{"formula": "ZnTe", "sg": "F-43m", "case": "-3.6% biaxial strain in the (001) plane", "experimental value": "unstrained ZnTe (zinc blende, F-43m): hole mass = 0.6 m_e (single value)", "xc": "revPBE+D3(BJ)", "mh* (harmonic average over directions) [m0]": 0.201, "strain energy Es [meV per atom]": 14.92, "mean in-plane stress (negative in compression) [GPa]": -2.502}
{"formula": "soda niter (NaNO3)", "case": "at 7.5 GPa", "xc": "r2SCAN", "remark": "doubtful", "mh* (harmonic average over directions) [m0]": 6.271}